Simulation summary

DFT-r2SCAN gives tetragonal HgPbSeTe (space group P4mm) (constrained to the PbSnSeTe lattice) a near-Fermi-level density of states (DOS, window half-width ≈ 0.2 eV) of 0.550 states/eV per atom.
vdW-DF2 predicts that MnFe2Pt2Pd5 (space group P4mm) (on the lattice of MnFe2Pt2Ni5) has a near-Fermi-level density of states (DOS, window half-width ≈ 0.2 eV) of 0.987 states/eV per atom, a spin polarisation of the electronic states near the Fermi level of -9.44 % and a max. atomic spin moment ms of 3.126 μ_B.